## 4H-SiC in P63mc, vacancy of Si next to interstitial H, on the hexagonal site of Si, net spin 1 μB at charge 0 and 2 μB at charge -1
DD-r2SCAN results
remark: may be a broken-symmetry spin state; the spin is unsure
mass-weighted displacement ΔQ between charge states 0 and -1: 0.71 amu^½ Å
largest shift in atomic position between the relaxed 0 and -1 charge states: 0.07 angstrom

## amorphous In-Ga oxide (In:Ga = 2:1), In atom (bonded to 5 O at 2.06 to 2.25 Å), defect-free, quenched sample 6
LAK on r2SCAN geometries results
remark: such values missed their lab check, which had only other elements; a learned potential made the glass
¹¹⁵In quadrupolar coupling constant C_Q: 172 MHz